DFT results

Crystal	Symmetry	System	Theory	Energy relative to the unstrained cell [meV/atom]	Mean in-plane stress, positive in tension [GPa]
triphylite (lithium iron(II) phosphate)	-	-0.5% equibiaxial strain in (001)	PET-OMat-S (machine-learned potential)	0.321	-0.968
monoclinic Ni3Sb2Sn2	Cm, No. 8	-2.4% equibiaxial strain in (001)	PET-OMat-S (machine-learned potential)	10.23	-3.858
trigonal Ga5InN6	P31m, No. 157	+1% equibiaxial strain in (10-10)	PET-MAD-S 1.6+D3(BJ) (machine-learned potential)	2.797	3.644
trigonal CdHgSSe	P3m1, No. 156	+1% equibiaxial strain in (0001)	MACE-MPA-0 (machine-learned potential)	1.286	0.715